formula & symmetry & system & theory & remark & magnetization M [μB/atom] & lab value \\
\hline
BaMnAs & #129 & on the lattice of BaMnP & DFT-PBEsol & - & 0.60 & - \\
A-type terbium(III) oxide & - & +2% biaxial strain in the (0001) plane & PBEsol+SOC & - & 2.37 & - \\
Mn$_{3}$Ni$_{5}$ & #65 & - & SOGGA & - & 1.64 & - \\
Ta$_{2}$W$_{3}$Co$_{4}$ & #164 & - & DFT-HSE06 & - & 0.93 & - \\
face-centered cubic cobalt & - & - & DFT (LDA) & - & 1.54 & saturation moment per atom = 1.7 μB (close-packed cubic) \\
LaCo2Ga & P63/mmc & - & DFT-PBEsol & - & 0.19 & - \\
ordered CdMnS$_{0.5}$Se$_{1.5}$ & #1 & -1.2% uniaxial strain along [001] & AK13 & - & 0.00 & - \\
Cu$_{3}$P$_{2}$O$_{8}$ & #2 & - & DFT-HSE06 & not the ground state & 0.23 & - \\